Calculated properties

Within r²SCAN, from the Fermi surface, Nd$_{7}$ThB$_{48}$ in Pm$\bar{3}$m, No. 221 is found to have a ⟨ω$_{p}$⟩ of 5.26 eV.

Within r²SCAN, from the Fermi surface, PtAu$_{4}$ in I4/m, No. 87 is found to have a ⟨ω$_{p}$⟩ of 7.22 eV.

Within r²SCAN+rVV10, from the Fermi surface, SnBi$_{2}$Sb$_{2}$ in P3m1, No. 156 is found to have a ⟨ω$_{p}$⟩ of 3.17 eV.

Within r²SCAN+rVV10, from the Fermi surface, Ba$_{6}$PdPt$_{2}$ in P$\bar{3}$m1, No. 164 is found to have a ⟨ω$_{p}$⟩ of 2.37 eV.

Within r²SCAN, from the Fermi surface, HfZn$_{2}$In in P4/mmm, No. 123 is found to have a ⟨ω$_{p}$⟩ of 5.17 eV.

CdIn$_{4}$Sn in Cmmm, No. 65 was studied in r²SCAN, from the Fermi surface, where its ⟨ω$_{p}$⟩ equals 8.51 eV.

Within r²SCAN, from the Fermi surface, SnP (tin monophosphide) in Cmcm, No. 63 is found to have a ⟨ω$_{p}$⟩ of 7.11 eV.

HgZn$_{2}$Al$_{2}$ in Immm, No. 71 was studied in r²SCAN+rVV10, from the Fermi surface, where its ⟨ω$_{p}$⟩ equals 9.48 eV.

Within r²SCAN, from the Fermi surface, Sc3InN2 in P63/mmc is found to have a ⟨ω$_{p}$⟩ of 4.11 eV.

Within r²SCAN, from the Fermi surface, Ti₃AgN in Pm3̄m is found to have a ⟨ω$_{p}$⟩ of 2.49 eV.

ThSn$_{2}$N in Cmcm, No. 63 was studied in r²SCAN+rVV10, from the Fermi surface, where its ⟨ω$_{p}$⟩ equals 4.69 eV.

BaNi3Ge2 in P63/mmc was studied in r²SCAN, from the Fermi surface, where its ⟨ω$_{p}$⟩ equals 4.46 eV.

Within r²SCAN, from the Fermi surface, Pt4Zn3Al in I4/mmm is found to have a ⟨ω$_{p}$⟩ of 6.78 eV.

Within r²SCAN+rVV10, from the Fermi surface, Sr$_{4}$Ge$_{3}$N$_{2}$ in P2$_{1}$/m, No. 11 is found to have a ⟨ω$_{p}$⟩ of 1.95 eV.

SrY$_{3}$Te$_{4}$ in I4/mmm, No. 139 was studied in r²SCAN+rVV10, from the Fermi surface, where its ⟨ω$_{p}$⟩ equals 4.38 eV.

Within r²SCAN, from the Fermi surface, Ag$_{3}$Zn$_{5}$Al$_{3}$ in P3m1, No. 156 is found to have a ⟨ω$_{p}$⟩ of 6.94 eV.

RuTa$_{4}$Te$_{4}$ in Ibam, No. 72 was studied in r²SCAN, from the Fermi surface, where its ⟨ω$_{p}$⟩ equals 2.10 eV.

Within r²SCAN+rVV10, from the Fermi surface, Ag$_{4}$Sn in R$\bar{3}$m, No. 166 is found to have a ⟨ω$_{p}$⟩ of 8.13 eV.

Within r²SCAN, from the Fermi surface, Ag$_{5}$CdSi in P4/mmm, No. 123 is found to have a ⟨ω$_{p}$⟩ of 7.08 eV.

LiNiRhSb in P4/nmm was studied in r²SCAN, from the Fermi surface, where its ⟨ω$_{p}$⟩ equals 4.26 eV.

Within r²SCAN, from the Fermi surface, K$_{2}$MgSb in P4/nmm, No. 129 is found to have a ⟨ω$_{p}$⟩ of 2.20 eV.

Within r²SCAN, from the Fermi surface, Ag3Au2In in P-3m1 is found to have a ⟨ω$_{p}$⟩ of 8.36 eV.

ordered Mg$_{0.75}$Hg$_{0.25}$ in Pm$\bar{3}$m, No. 221 was studied in r²SCAN, from the Fermi surface, where its ⟨ω$_{p}$⟩ equals 7.81 eV.

Within r²SCAN+rVV10, from the Fermi surface, KSr$_{2}$As in R$\bar{3}$m, No. 166 is found to have a ⟨ω$_{p}$⟩ of 2.62 eV.

Within r²SCAN, from the Fermi surface, YTe (yttrium monotelluride) in Cmcm, No. 63 is found to have a ⟨ω$_{p}$⟩ of 2.60 eV.

Rb$_{3}$KBi$_{4}$O$_{12}$ in P4/mmm, No. 123 was studied in r²SCAN, from the Fermi surface, where its ⟨ω$_{p}$⟩ equals 2.49 eV.

Within r²SCAN+rVV10, from the Fermi surface, Cd$_{3}$In in Pm$\bar{3}$m, No. 221 is found to have a ⟨ω$_{p}$⟩ of 9.67 eV.

Within r²SCAN, from the Fermi surface, MgAu4Cd3 in Im-3m is found to have a ⟨ω$_{p}$⟩ of 8.54 eV.

Within r²SCAN, from the Fermi surface, AlSi$_{2}$ in I4$_{1}$/amd, No. 141 is found to have a ⟨ω$_{p}$⟩ of 4.56 eV.

Within r²SCAN+rVV10, from the Fermi surface, Nb$_{2}$O$_{3}$F$_{3}$ in I2$_{1}$3, No. 199 is found to have a ⟨ω$_{p}$⟩ of 2.25 eV.

KTlSn2O6 in Fm-3m was studied in r²SCAN+rVV10, from the Fermi surface, where its ⟨ω$_{p}$⟩ equals 2.87 eV.

Ac$_{3}$Sb$_{2}$S$_{2}$ in I2$_{1}$3, No. 199 was studied in r²SCAN, from the Fermi surface, where its ⟨ω$_{p}$⟩ equals 2.18 eV.